Simulation summary

[r²SCAN+D3(BJ)-ATM] NbSe2Br2 (C2/m, #12): calculated width of the largest electronic gap close to EF = 1.100 eV, calculated ε(lowest unoccupied) − ε(highest occupied) = 1.100 eV
[N12-SX] LaTlSSe(11-20) surface (R3m, #160), 8.6 Å thick film: calculated band-gap energy = 2.78 eV
[DFT (PBEsol)] Tl2MnSnCl6 (R-3, #148), In atom occupying a Mn lattice site (In_Mn), 1 out of 4 (remark: not the ground state; doubtful: the moment doesn't fit the electron count, so bands are partly filled on this k-mesh): net spin magnetic moment per cell = 15 μ_B, largest single-site spin moment (m_max) = 4.382 μ_B
[DFT (r2SCAN)] Si5C (P-4m2, #115), S atom occupying a C lattice site (S_C), 1 out of 8: density of states N(E) averaged over approximately EF ± 0.4 eV = 0.129 states/eV per atom